Calculated properties

## SnAuRbTe<sub>3</sub> [Ibam], temperature: 300
Boltzmann equation in PET-MAD, on a structure that the potential relaxed and DFT didn't results
κ<sub>C</sub>/(κ<sub>P</sub> + κ<sub>C</sub>) at room temperature (phonon BTE, ML potential): 41.85 %
proportion of heat-carrying phonon scattering due to 4-phonon interactions at room temperature (Peierls-Boltzmann equation, machine-learning force field): 19.5 %
phonon MFP at 50% of cumulative κ<sub>L</sub> at room temperature from the Boltzmann transport equation with an MLIP: 6.6 nm
BTE-calculated a-axis lattice thermal conductivity κ<sub>L</sub> at room temperature using a machine learning potential (MLP): 0.22 W/m-K
lattice thermal conductivity along the b axis at room temperature from the Boltzmann transport equation with a machine-learning potential: 0.21 W/m-K
lattice thermal conductivity κ<sub>L</sub> in the c direction at room temperature from the phonon BTE with a machine learning interatomic potential: 0.39 W/m-K

## HgGaAlSiAs4 [I-4]
HSE06 hybrid DFT results
total magnetic moment per atom: 0.00 Bohr magnetons per atom